Calculated properties

At the PBE level, Al2Ga2PAs2Sb (Amm2) (1 + 1 superlattice) shows a density of 4.208 g/cm³, an average distance from each atom to its closest neighbor of 2.464 Å, a unit-cell edge length a of 4.106 Å, a b of 8.218 Å, a unit cell dimension c of 11.60 Å and a Ga–neighbour distance averaged over the 4 closest atoms of 2.518 Å.
According to PBEsol, cubic CsPbF3 (Pm-3m) has a calculated energy band gap of 2.62 eV.